compound & symmetry & functional & ⟨d$_{NN}$⟩ for Zr [angstrom] \\
\hline
Hf$_{3}$Zr$_{3}$C & P1, triclinic & r2SCAN meta-GGA & 2.287 \\